1. nitrogen–cadmium neutral-atom pair in isolation, lowest state found, E(AB) − E(A) − E(B): scalar-relativistic LDA (remark: not checked against measurements) pair potential V(r) at r = 1 Å 48.87 eV, pair potential V(r) at r = 1.1 Å 30.45 eV, pair potential V(r) at r = 1.2 Å 18.74 eV, pair potential V(r) at r = 1.3 Å 11.25 eV, pair potential V(r) at r = 1.4 Å 6.471 eV, pair potential V(r) at r = 1.5 Å 3.483 eV
2. lithium–manganese neutral-atom pair in isolation, lowest state found, E(AB) − E(A) − E(B): scalar-relativistic LDA (remark: not checked against measurements) pair potential V(r) at r = 1.3 Å 4.320 eV, pair potential V(r) at r = 1.4 Å 3.018 eV, pair potential V(r) at r = 1.5 Å 2.040 eV, pair potential V(r) at r = 1.6 Å 1.281 eV, pair potential V(r) at r = 1.8 Å 0.215 eV, pair potential V(r) at r = 2 Å -0.386 eV
3. chlorine–tantalum neutral-atom pair in isolation, lowest state found, E(AB) − E(A) − E(B): scalar-relativistic MP2 (remark: not checked against measurements; lacks spin-orbit coupling, which matters here) pair potential V(r) at r = 1.6 Å 4.964 eV
4. an isolated pair of neutral Ga and Tl atoms, lowest electronic state found, relative to the separate atoms: scalar-relativistic MP2 (remark: not checked against measurements; lacks spin-orbit coupling, which matters here) pair potential V(r) at r = 1.8 Å 4.991 eV, pair potential V(r) at r = 2 Å 1.277 eV, pair potential V(r) at r = 2.2 Å -0.378 eV, pair potential V(r) at r = 2.4 Å -1.023 eV
5. xenon–thallium neutral-atom pair in isolation, lowest state found, E(AB) − E(A) − E(B): scalar-relativistic ωB97M-V (remark: not checked against measurements; lacks spin-orbit coupling, which matters here) pair potential V(r) at r = 2 Å 9.750 eV, pair potential V(r) at r = 2.2 Å 5.107 eV, pair potential V(r) at r = 2.4 Å 2.656 eV, pair potential V(r) at r = 2.6 Å 1.343 eV, pair potential V(r) at r = 2.8 Å 0.640 eV, pair potential V(r) at r = 3 Å 0.270 eV
6. chromium–krypton neutral-atom pair in isolation, lowest state found, E(AB) − E(A) − E(B): scalar-relativistic ωB97M-V (remark: not checked against measurements) pair potential V(r) at r = 0.6 Å 825.6 eV, pair potential V(r) at r = 0.7 Å 500.9 eV, pair potential V(r) at r = 0.8 Å 309.0 eV, pair potential V(r) at r = 0.9 Å 193.2 eV, pair potential V(r) at r = 1 Å 124.2 eV, pair potential V(r) at r = 1.1 Å 81.78 eV
7. potassium–rubidium neutral-atom pair in isolation, lowest state found, E(AB) − E(A) − E(B): scalar-relativistic PBE0 (remark: not checked against measurements) pair potential V(r) at r = 0.25 Å 7712.7 eV, pair potential V(r) at r = 0.3 Å 5045.1 eV, pair potential V(r) at r = 0.35 Å 3502.9 eV, pair potential V(r) at r = 0.4 Å 2518.7 eV, pair potential V(r) at r = 0.45 Å 1788.7 eV, pair potential V(r) at r = 0.5 Å 1300.8 eV
8. neon–magnesium neutral-atom pair in isolation, lowest state found, E(AB) − E(A) − E(B): scalar-relativistic ωB97M-V (remark: not checked against measurements) pair potential V(r) at r = 0.8 Å 90.41 eV, pair potential V(r) at r = 0.9 Å 54.69 eV, pair potential V(r) at r = 1 Å 32.94 eV, pair potential V(r) at r = 1.1 Å 20.03 eV, pair potential V(r) at r = 1.2 Å 12.37 eV, pair potential V(r) at r = 1.3 Å 7.810 eV
9. fluorine–zirconium neutral-atom pair in isolation, lowest state found, E(AB) − E(A) − E(B): scalar-relativistic CCSD(T) (remark: not checked against measurements) pair potential V(r) at r = 1.3 Å 5.536 eV, pair potential V(r) at r = 1.4 Å 0.251 eV, pair potential V(r) at r = 1.5 Å -3.044 eV, pair potential V(r) at r = 1.6 Å -4.972 eV
10. an isolated pair of neutral H and F atoms, lowest electronic state found, relative to the separate atoms: scalar-relativistic LDA (remark: not checked against measurements) pair potential V(r) at r = 0.25 Å 149.6 eV, pair potential V(r) at r = 0.3 Å 94.52 eV, pair potential V(r) at r = 0.35 Å 59.76 eV, pair potential V(r) at r = 0.4 Å 37.20 eV, pair potential V(r) at r = 0.45 Å 22.26 eV, pair potential V(r) at r = 0.5 Å 12.25 eV
11. copper–rhenium neutral-atom pair in isolation, lowest state found, E(AB) − E(A) − E(B): scalar-relativistic LDA (remark: not checked against measurements) pair potential V(r) at r = 0.8 Å 417.4 eV, pair potential V(r) at r = 0.9 Å 244.5 eV
12. germanium–lanthanum neutral-atom pair in isolation, lowest state found, E(AB) − E(A) − E(B): scalar-relativistic PBE0 (remark: not checked against measurements) pair potential V(r) at r = 0.3 Å 10527.5 eV, pair potential V(r) at r = 0.35 Å 7134.4 eV, pair potential V(r) at r = 0.4 Å 4925.9 eV, pair potential V(r) at r = 0.45 Å 3456.2 eV, pair potential V(r) at r = 0.5 Å 2508.1 eV, pair potential V(r) at r = 0.6 Å 1416.3 eV
13. calcium–cesium neutral-atom pair in isolation, lowest state found, E(AB) − E(A) − E(B): scalar-relativistic CCSD(T) (remark: not checked against measurements) pair potential V(r) at r = 2.8 Å 1.755 eV, pair potential V(r) at r = 3 Å 1.286 eV, pair potential V(r) at r = 3.25 Å 0.810 eV, pair potential V(r) at r = 3.5 Å 0.430 eV, pair potential V(r) at r = 3.75 Å 0.182 eV, pair potential V(r) at r = 4 Å 0.035 eV
14. selenium–xenon neutral-atom pair in isolation, lowest state found, E(AB) − E(A) − E(B): scalar-relativistic CCSD(T) (remark: not checked against measurements) pair potential V(r) at r = 1.4 Å 49.10 eV, pair potential V(r) at r = 1.5 Å 33.38 eV, pair potential V(r) at r = 1.6 Å 22.50 eV, pair potential V(r) at r = 1.8 Å 9.971 eV, pair potential V(r) at r = 2 Å 4.310 eV, pair potential V(r) at r = 2.2 Å 1.913 eV
15. vanadium–manganese neutral-atom pair in isolation, lowest state found, E(AB) − E(A) − E(B): scalar-relativistic ωB97M-V (remark: not checked against measurements) pair potential V(r) at r = 0.5 Å 1048.5 eV, pair potential V(r) at r = 0.6 Å 527.7 eV, pair potential V(r) at r = 0.7 Å 275.7 eV, pair potential V(r) at r = 0.8 Å 150.7 eV, pair potential V(r) at r = 0.9 Å 85.02 eV, pair potential V(r) at r = 1 Å 47.88 eV
16. cadmium–iridium neutral-atom pair in isolation, lowest state found, E(AB) − E(A) − E(B): scalar-relativistic Hartree-Fock (remark: not checked against measurements) pair potential V(r) at r = 0.9 Å 453.4 eV, pair potential V(r) at r = 1 Å 285.2 eV
17. bromine–silver neutral-atom pair in isolation, lowest state found, E(AB) − E(A) − E(B): scalar-relativistic CCSD(T) (remark: not checked against measurements) pair potential V(r) at r = 0.45 Å 3370.1 eV, pair potential V(r) at r = 0.5 Å 2407.1 eV, pair potential V(r) at r = 0.6 Å 1334.4 eV, pair potential V(r) at r = 0.7 Å 799.8 eV, pair potential V(r) at r = 0.8 Å 492.4 eV, pair potential V(r) at r = 0.9 Å 300.6 eV
18. niobium–palladium neutral-atom pair in isolation, lowest state found, E(AB) − E(A) − E(B): scalar-relativistic CCSD(T) (remark: not checked against measurements) pair potential V(r) at r = 0.45 Å 3744.0 eV, pair potential V(r) at r = 0.5 Å 2726.5 eV, pair potential V(r) at r = 0.7 Å 923.7 eV, pair potential V(r) at r = 0.8 Å 542.3 eV, pair potential V(r) at r = 0.9 Å 318.9 eV, pair potential V(r) at r = 1 Å 191.4 eV
19. an isolated pair of neutral O and Ca atoms, lowest electronic state found, relative to the separate atoms: scalar-relativistic Hartree-Fock (remark: not checked against measurements) pair potential V(r) at r = 0.1 Å 11724.3 eV, pair potential V(r) at r = 0.125 Å 8227.5 eV, pair potential V(r) at r = 0.15 Å 6061.3 eV, pair potential V(r) at r = 0.2 Å 3561.0 eV, pair potential V(r) at r = 0.25 Å 2234.2 eV, pair potential V(r) at r = 0.3 Å 1482.7 eV
20. manganese–gold neutral-atom pair in isolation, lowest state found, E(AB) − E(A) − E(B): scalar-relativistic Hartree-Fock (remark: not checked against measurements) pair potential V(r) at r = 0.7 Å 748.8 eV, pair potential V(r) at r = 0.8 Å 432.5 eV, pair potential V(r) at r = 0.9 Å 261.3 eV, pair potential V(r) at r = 1 Å 163.8 eV, pair potential V(r) at r = 1.1 Å 106.2 eV, pair potential V(r) at r = 1.2 Å 71.33 eV
21. calcium–selenium neutral-atom pair in isolation, lowest state found, E(AB) − E(A) − E(B): scalar-relativistic LDA (remark: not checked against measurements) pair potential V(r) at r = 1.2 Å 49.28 eV, pair potential V(r) at r = 1.3 Å 32.32 eV, pair potential V(r) at r = 1.4 Å 21.44 eV, pair potential V(r) at r = 1.5 Å 13.82 eV, pair potential V(r) at r = 1.6 Å 8.078 eV, pair potential V(r) at r = 1.8 Å 0.935 eV
22. lithium–arsenic neutral-atom pair in isolation, lowest state found, E(AB) − E(A) − E(B): scalar-relativistic r2SCAN (remark: not checked against measurements) pair potential V(r) at r = 0.1 Å 6988.0 eV, pair potential V(r) at r = 0.125 Å 4862.0 eV, pair potential V(r) at r = 0.15 Å 3528.8 eV, pair potential V(r) at r = 0.2 Å 2009.2 eV, pair potential V(r) at r = 0.25 Å 1239.5 eV, pair potential V(r) at r = 0.3 Å 819.3 eV
23. chromium–bismuth neutral-atom pair in isolation, lowest state found, E(AB) − E(A) − E(B): scalar-relativistic CCSD(T) (remark: not checked against measurements) pair potential V(r) at r = 0.45 Å 3533.8 eV, pair potential V(r) at r = 0.5 Å 2573.6 eV, pair potential V(r) at r = 0.6 Å 1410.7 eV, pair potential V(r) at r = 0.7 Å 802.0 eV, pair potential V(r) at r = 0.8 Å 482.5 eV, pair potential V(r) at r = 0.9 Å 305.8 eV
24. silicon–molybdenum neutral-atom pair in isolation, lowest state found, E(AB) − E(A) − E(B): scalar-relativistic ωB97M-V (remark: not checked against measurements) pair potential V(r) at r = 1.8 Å 0.153 eV, pair potential V(r) at r = 2 Å -1.479 eV, pair potential V(r) at r = 2.2 Å -1.785 eV